Simulation summary

CdTe in P42/mnm by r2SCAN+rVV10 -> dE_g/dP 71.4 meV/GPa, computed band gap volume deformation potential -2.68 eV, computed hydrostatic deformation potential of the lowest direct gap (dE/d ln V) -2.68 eV, B 37.6 GPa [measured: CdTe (F-43m): pressure slope of the gap = 80 meV/GPa, bulk modulus = 42.1 GPa]